Calculated properties

Formula, Case, Method, Remark, Co Bader charge (ground state) [e], "Final-state partial charge on Co from Bader analysis, including the charge of the core hole [e]", Ground-state local spin moment of Co [Bohr magnetons], Local spin moment of Co in the presence of the core hole [Bohr magnetons]
bare Co(0001), "surface Co atom (bonded to 9 Co, and to Mo of the adsorbate; 0.2 Å below the adsorbate-free surface's top heavy atom) beside the adsorbed product of the step MoF6 → MoF5* + F*, coverage 1.19 per nm²", r²SCAN on r²SCAN+rVV10 geometries, the product may have lower forms, -0.14, -0.21, 1.62, 0.30